DFT results

Sc3Ag2Al (space group P4/mmm); r2SCAN meta-GGA; closest Sc–Ag contact distance: 2.91 Å; closest Sc–Al contact distance: 2.94 Å
C14H8Br6 (space group P-1); r2SCAN+rVV10; closest C–H contact distance: 1.08 Å; nearest-neighbour spacing d(C–C): 1.37 Å; closest C–Br contact distance: 1.89 Å